First-principles data

Sc2Cu2Bi (P4/mbm), (101) surface, 10.0 Å film by PBEsol => density of electronic states g(E) within roughly 0.2 eV on either side of the Fermi level 0.690 states/eV per atom
2H delafossite silver aluminium oxide, Tl(Al), on 1 of 8 sublattice sites by HSE06 => unit-cell parameter a 2.962 angstrom, c lattice constant 12.27 angstrom, average nearest-neighbor distance at the 6-coordinate dopant site 2.157 angstrom, atomic volume change ΔΩ/Ω0 5.607 %
Hf5Zr2C7 (I4/mmm) by SCAN (remark: doubtful: it includes the strain energy of another functional's geometry) => E_f -1.09 eV/atom
tetragonal Ba5Sr4Mg (P4/mmm), (110) surface, 9.2-Å-thick slab by HISS => workfunction 2.46 eV
monoclinic Zn2ZrF8 (C2/m) by PBEsol => cell volume per atom 12.7 Å3/atom
orthorhombic KPdH (Cmcm), (100) surface, 5.4-Å-thick slab by HSE06 => slab thickness between the outermost nuclei 2.787 angstrom, minimum atomic pair distance r_min 1.726 angstrom
tetragonal Pt5AlSn (P4/mmm), Pt(Sn)[0], supercell size: 28 atoms by AM05 => density of electronic states g(E) within roughly 0.4 eV on either side of the Fermi level 0.676 states/eV per atom
GaAl4P4As (Imm2), (100) surface, 7.8 Å film by N12-SX => theoretical VBM–CBM gap 2.02 eV
monoclinic ZnN6 (C2), Cl(Zn), 25% Cl doping by r²SCAN => unit-cell parameter a 11.53 angstrom, unit-cell edge length b 5.659 angstrom, c lattice constant 7.169 angstrom, atomic volume change ΔΩ/Ω0 5.887 %
tetragonal CaZn2Al2 (P4/nmm), (110) surface, 4.1-Å-thick slab by r²SCAN => workfunction 3.60 eV
cubic TaNi4Cu (F-43m), Al(Ni), on 1 of 16 sublattice sites by PBEsol => substitution energy E_sub -0.45 eV
Ag2GeS2Te (Imm2), (100) surface, 4.1 Å film by HSE06 => E_surf 0.19 J m-2